{"compound": "rhombohedral Sc₂Cu₃Ga", "space_group": "R3̄m, no. 166", "system": "lithium replacing gallium, 1 out of 4", "method": "MACE-MPA-0 (machine-learned potential)", "ΔE_sub [eV]": 1.2}
{"compound": "rhombohedral YCuF₆", "space_group": "R3̄, no. 148", "system": "zinc replacing copper, 1 out of 4", "method": "hybrid DFT (HSE06)", "remark": "doubtful: it includes the strain energy of another functional's geometry", "ΔE_sub [eV]": -0.1}
{"compound": "AgCu4Sn", "space_group": "F-43m", "system": "In substituting for Sn, 1 in 4", "method": "DFT (PBEsol)", "ΔE_sub [eV]": 0.0}
{"compound": "trigonal ordered Hf₀.₈Zr₀.₂Se₁.₂Te₀.₈", "space_group": "P3m1, no. 156", "system": "antimony replacing tellurium (site 2 of 4), 1 out of 12", "method": "PET-OMat-S (machine-learned potential)", "remark": "doubtful: it includes the strain energy of another functional's geometry", "ΔE_sub [eV]": 1.4}
{"compound": "monoclinic AuCu₇Sn₈", "space_group": "P2/m, no. 10", "system": "bismuth replacing tin (site 3 of 3), 1 out of 16", "method": "DFT (PBEsol)", "ΔE_sub [eV]": 0.4}
{"compound": "monoclinic KYSiS₄", "space_group": "P2₁, no. 4", "system": "zirconium replacing yttrium, 1 out of 4", "method": "hybrid DFT (HSE06)", "ΔE_sub [eV]": 2.2}
{"compound": "hexagonal Ca₃SiO₅", "space_group": "P6₃mc, no. 186", "system": "fluorine replacing oxygen (site 3 of 3), 1 out of 20", "method": "SevenNet-l3i5+D3(BJ) (machine-learned potential)", "ΔE_sub [eV]": 1.4}
{"compound": "orthorhombic ordered Cd₀.₅Hg₀.₅S", "space_group": "Pmc2₁, no. 26", "system": "arsenic replacing sulfur (site 2 of 2), 1 out of 16", "method": "hybrid DFT (HSE06)", "remark": "doubtful: it includes the strain energy of another functional's geometry", "ΔE_sub [eV]": 2.3}
{"compound": "trigonal ordered Mg₀.₃₇₅Zn₀.₆₂₅S", "space_group": "P3m1, no. 156", "system": "nitrogen replacing sulfur (site 5 of 8), 1 out of 24", "method": "MACE-MPA-0+D3(BJ) (machine-learned potential)", "ΔE_sub [eV]": 2.4}
{"compound": "orthorhombic AgCu₂PS₄", "space_group": "Pmn2₁, no. 31", "system": "titanium replacing phosphorus, 1 out of 4", "method": "DFT (PBEsol)", "ΔE_sub [eV]": -2.2}
{"compound": "fergusonite YNbO₄", "system": "cobalt replacing niobium, 1 out of 4", "method": "hybrid DFT (HSE06)", "remark": "doubtful: it includes the strain energy of another functional's geometry", "ΔE_sub [eV]": 9.6}
{"compound": "scheelite LuVO₄", "system": "silver replacing lutetium, 1 out of 8", "method": "r2SCAN+D3(BJ)-ATM", "ΔE_sub [eV]": 12.1}
{"compound": "rhombohedral Hf₂CSe", "space_group": "R3m, no. 160", "system": "tin replacing hafnium (site 1 of 2), 1 out of 14", "method": "OFR2", "remark": "doubtful: it includes the strain energy of another functional's geometry", "ΔE_sub [eV]": 5.1}
{"compound": "LaCr4Al8", "space_group": "C2/m", "system": "Cd substituting for Al (14-fold site), 1 in 16", "method": "DFT (PBEsol)", "ΔE_sub [eV]": 1.0}
{"compound": "CuMn2Ge2", "space_group": "P2/c", "system": "As substituting for Ge (6-fold site), 1 in 12", "method": "DFT (PBEsol)", "ΔE_sub [eV]": 0.0}
{"compound": "tetragonal HfNi₄Al₃", "space_group": "P4/mmm, no. 123", "system": "lead replacing aluminum (site 3 of 3), 1 out of 12", "method": "DFT (PBEsol)", "ΔE_sub [eV]": 2.5}
{"compound": "orthorhombic Y₂PdAu₃Ga₄", "space_group": "C222, no. 21", "system": "lithium replacing gallium (site 2 of 3), 1 out of 12", "method": "PET-OMat-S (machine-learned potential)", "ΔE_sub [eV]": -0.1}
{"compound": "InGa3PAs3", "space_group": "P3m1", "system": "Se substituting for P, 1 in 4", "method": "r2SCAN+SOC", "remark": "doubtful: it includes the strain energy of another functional's geometry", "ΔE_sub [eV]": 0.3}
{"compound": "hexagonal Ti₃SiN₂", "space_group": "P6₃/mmc, no. 194", "system": "aluminum replacing silicon, 1 out of 8", "method": "r2SCAN+D3(BJ)-ATM", "ΔE_sub [eV]": 0.0}
{"compound": "monoclinic ordered Cd₀.₃₇₅Zn₀.₆₂₅S₀.₆₂₅Se₀.₃₇₅", "space_group": "Pm, no. 6", "system": "bismuth replacing selenium (next to 3 Cd and 1 Zn), 1 out of 6", "method": "r2SCAN+rVV10", "ΔE_sub [eV]": 2.9}
{"compound": "monoclinic MgIr₂Sn₂", "space_group": "P2/c, no. 13", "system": "antimony replacing tin (4-fold site), 1 out of 12", "method": "rev-vdW-DF2", "remark": "doubtful: it includes the strain energy of another functional's geometry", "ΔE_sub [eV]": 0.3}
{"compound": "tetragonal FeRhNi₆", "space_group": "P4/mmm, no. 123", "system": "ruthenium replacing iron, 1 out of 4", "method": "SevenNet-0 (machine-learned potential)", "ΔE_sub [eV]": 0.6}
{"compound": "β-MoGe2", "space_group": "I4/mmm", "system": "Er substituting for Mo, 1 in 9", "method": "MACE-MPA-0 (machine-learned potential)", "ΔE_sub [eV]": -0.1}
{"compound": "orthorhombic Y₃Co₃In", "space_group": "Cmcm, no. 63", "system": "tin replacing indium, 1 out of 6", "method": "r2SCAN+rVV10", "ΔE_sub [eV]": -0.6}